Simulation summary

Compound, Space group, System, Theory, Remark, "ΔEb for hole capture, q = +1 (classical, from potential energy curves along the configuration coordinate) [eV]", "ΔEb for h⁺ capture (Marcus), initial charge state +1 [eV]"
α-Al2O3, R-3c, "Br on O's site, net spin 1 μB at charge +2 and 0 μB at charge +1, in a metastable form at charge +2", HISS, "one charge is never the lowest (negative U); the carrier changes its orbital on the way; one vibration describes it poorly; such barriers missed their lab check, and real ones can be far lower", 0.14, 0.17